Calculated properties

the reaction of SiH₂I₂ with N₂H₄ to form SiH₂INHNH₂ and HI in the gas phase was studied in CCSD(T)//ωB97X-D3(BJ), where its ΔrH(298 K) equals 11.7 kJ mol⁻¹.
the gas-phase reaction Ir(EtCp)(CO)2 → Ir(CO)2 + EtCp was studied in CCSD(T)//PBE0-D3(BJ) (remark: not checked against measurements; spin-orbit coupling is treated only roughly), where its ΔrH(298 K) equals 400.6 kJ mol⁻¹.
the gas-phase reaction SiH2(CH3)2 → Si(CH3)2 + H2 was studied in optB88-vdW//PBE0-D3(BJ) (remark: not checked against measurements), where its ΔrH(298 K) equals 219.3 kJ mol⁻¹.
Within CCSD(T)//PBE0-D3(BJ), the gas-phase reaction ZrCl4 + HF → ZrFCl3 + HCl (remark: not checked against measurements) is found to have a ΔH_rxn at 298 K of -18.1 kJ mol⁻¹.
Within PW6B95-D3(BJ)//ωB97X-D3(BJ), the reaction of AlH(CH₃)₂ with H₂O₂ to form Al(CH₃)₂(OOH) and H₂ in the gas phase is found to have a ΔrH(298 K) of -145.5 kJ mol⁻¹.
the gas-phase abstraction Ni(dmap)2 + H → Ni(CH3N(CH2)CH2CH(CH3)O)(dmap) + H2 (dmap: 1-dimethylamino-2-propoxide) was studied in PBE0-D3(BJ)//ωB97X-D3(BJ) (ωB97X-V for some structures) (remark: the same calculation in ωB97M-V missed its lab check on transition metals' reaction enthalpies; spin-contaminated), where its ΔrH(298 K) equals -67.7 kJ mol⁻¹.
the gas-phase reaction ZrCl3(NHEt) → ZrCl3(NH2) + C2H4 was studied in CCSD(T)//PBE0-D3(BJ) (remark: not checked against measurements), where its ΔH_rxn at 298 K equals 74.5 kJ mol⁻¹.
the gas-phase reaction Rh(acac) + H₂O → RhH(acac)(OH) (acac: acetylacetonate) was studied in PW6B95-D3(BJ)//ωB97X-D3(BJ) (remark: the same calculation in ωB97M-V missed its lab check on transition metals' reaction enthalpies; a ground state's spin is unsure), where its ΔrH(298 K) equals -63.2 kJ mol⁻¹.
Within r²SCAN-D4//PBE0-D3(BJ), the gas-phase reaction Rh(Me-amd)(CO)2 + NH3 → Rh(NH2)(CO)2 + HMe-amd (Me-amd: N,N'-dimethylacetamidinato) (remark: not checked against measurements) is found to have a ΔH_rxn at 298 K of 125.4 kJ mol⁻¹.
the gas-phase reaction ZrCp2Et2 → ZrCp2HEt + C2H4 was studied in r²SCAN-D4//PBE0-D3(BJ) (remark: not checked against measurements), where its ΔH_rxn at 298 K equals 99.5 kJ mol⁻¹.
the gas-phase reaction Al(CH3CH(CH2)CH3)2Br → Al(CH3CH(CH2)CH3)(CH3)Br + CH3CHCH2 was studied in rev-vdW-DF2//PBE0-D3(BJ) (remark: not checked against measurements), where its ΔrH(298 K) equals 74.9 kJ mol⁻¹.
the gas-phase reaction SiI(CH3)3 → C2H6 + SiICH3 was studied in RPBE//PBE0-D3(BJ) (remark: not checked against measurements), where its ΔrH(298 K) equals 198.6 kJ mol⁻¹.
the gas-phase reaction Ge(NiPr2)4 → GeH(NiPr2)3 + iPrN=CMe2 was studied in ωB97M(2)//PBE0-D3(BJ) (remark: not checked against measurements), where its ΔH_rxn at 298 K equals 13.4 kJ mol⁻¹.
Ta(CH₃)₃Cl₂ + AlH₃ → TaH(CH₃)₃Cl + AlH₂Cl (gas-phase ligand exchange) was studied in r²SCAN-D4//ωB97X-D3(BJ) (remark: not checked against measurements), where its ΔrH(298 K) equals 20.5 kJ mol⁻¹.
Nb(CH₃)₃Cl₂ + Si₂H₆ → NbH(CH₃)₃Cl + SiH₃SiH₂Cl (gas-phase ligand exchange) was studied in PW6B95-D3(BJ)//ωB97X-D3(BJ) (remark: not checked against measurements), where its ΔrH(298 K) equals 83.1 kJ mol⁻¹.
the gas-phase reaction Sc(Me-amd)Cp2 → Sc(Me-amd)Cp + Cp (Me-amd: N,N'-dimethylacetamidinate) was studied in r²SCAN-D4//PBE0-D3(BJ) (remark: not checked against measurements), where its ΔrH(298 K) equals 390.7 kJ mol⁻¹.
the gas-phase reaction InH2(NEt2) → InH3 + EtN=CHMe was studied in r²SCAN-D4//PBE0-D3(BJ) (remark: not checked against measurements), where its ΔH_rxn at 298 K equals 92.7 kJ mol⁻¹.
Ga(C₂H₅)₃ + Si₂H₆ → GaH(C₂H₅)₂ + CH₃CH₂SiH₂SiH₃ (gas-phase ligand exchange) was studied in CCSD(T)//ωB97X-D3(BJ) (remark: not checked against measurements), where its ΔrH(298 K) equals -4.8 kJ mol⁻¹.
the gas-phase reaction Y(OiPr)3 → YH(OiPr)2 + Me2CO was studied in r²SCAN-D4//PBE0-D3(BJ) (remark: not checked against measurements), where its ΔH_rxn at 298 K equals 229.9 kJ mol⁻¹.
Within ωB97M-V//PBE0-D3(BJ), the gas-phase reaction Mg(OiPr)2 → Mg(OH)(OiPr) + propene (remark: not checked against measurements) is found to have a ΔH_rxn at 298 K of 56.8 kJ mol⁻¹, a reaction Gibbs energy, ΔrG, at T = 298 K and p = 1 bar of 2 kJ mol⁻¹, a reaction Gibbs energy, ΔrG, at T = 500 K and p = 1 bar of -37 kJ mol⁻¹ and a reaction Gibbs energy, ΔrG, at T = 700 K and p = 1 bar of -77 kJ mol⁻¹.
the gas-phase reaction Al(C2H5)2(acac) → Al(C2H5)(acac) + C2H5 (acac: acetylacetonate) was studied in r²SCAN+rVV10//PBE0-D3(BJ) (remark: not checked against measurements), where its ΔrH(298 K) equals 283.6 kJ mol⁻¹.
Within PW6B95-D3(BJ)//ωB97X-D3(BJ), the oxidative addition Pt(CH₃)₂(CO)₂(g) + H₂(g) → PtH₂(CH₃)₂(CO)₂(g) (remark: the same calculation in ωB97M-V missed its lab check on transition metals' reaction enthalpies) is found to have a ΔrH(298 K) of 79.8 kJ mol⁻¹.
Within ωB97M-V//ωB97X-D3(BJ), the oxidative addition Pt(CH₃)₂(g) + N₂H₄(g) → Pt(CH₃)₂(NH₂)₂(g) (remark: this method missed its lab check on transition metals' reaction enthalpies) is found to have a ΔrH(298 K) of -108.0 kJ mol⁻¹, a ΔG of reaction at 100 °C and 1 bar of -42.6 kJ mol⁻¹, a ΔG of reaction at 200 °C and 1 bar of -25.5 kJ mol⁻¹, a ΔG of reaction at 300 °C and 1 bar of -8.7 kJ mol⁻¹ and a ΔG of reaction at 400 °C and 1 bar of 7.7 kJ mol⁻¹.
Within ωB97M-V//PBE0-D3(BJ), the gas-phase reaction InH2(vinyl) → InH3 + C2H2 (remark: not checked against measurements) is found to have a ΔH_rxn at 298 K of 157.4 kJ mol⁻¹, a reaction Gibbs energy, ΔrG, at T = 298 K and p = 1 bar of 122 kJ mol⁻¹, a reaction Gibbs energy, ΔrG, at T = 500 K and p = 1 bar of 97 kJ mol⁻¹ and a reaction Gibbs energy, ΔrG, at T = 700 K and p = 1 bar of 73 kJ mol⁻¹.